Calculated properties

crystal  case  method  remark  He ion energy required to give the threshold recoil in a head-on elastic collision [eV]  Ne ion energy required to give the threshold recoil in a head-on elastic collision [eV]  Ar ion energy required to give the threshold recoil in a head-on elastic collision [eV]  Kr ion energy required to give the threshold recoil in a head-on elastic collision [eV]  Xe ion energy required to give the threshold recoil in a head-on elastic collision [eV]  critical electron-beam energy for recoil ejection [keV]
(2×1)-reconstructed silicon (100) surface with one chlorine atom bonded to each dimer atom  recoil ejection of Cl from the surface, chlorine at the very top of the slab, attached through 1 Cl–Si bond, recoiling perpendicularly outward, 0 K, 1.18 nm² cell  r2SCAN molecular dynamics  this method missed its lab check on differences between elements' cohesive energies; from the kinematics of one elastic head-on hit from behind, so not a sputtering threshold  13.8  5.43  5.04  6.01  7.50  75.5
α-cristobalite SiO2(101) with 4.9 F per nm²  recoil ejection of F from the surface, kick along the outward normal to the F atom, which has 1 F-Si bond to the surface and is outermost, 1.63 nm² cell at 0 K  r2SCAN molecular dynamics  not checked against measurements; from the kinematics of one elastic head-on hit from behind, so not a sputtering threshold  14.2  8.18  9.36  13.6  18.5  66.5
surface obtained by adding 7.1 F atoms per nm² to bare W(110)  recoil ejection of F from the surface, 0.85 nm² slab at 0 K, outermost F launched along the outward normal, 2 bonds to substrate W  r2SCAN molecular dynamics  this method missed its lab check on differences between elements' cohesive energies; from the kinematics of one elastic head-on hit from behind, so not a sputtering threshold  9.29  5.35  6.12  8.87  12.1  44.3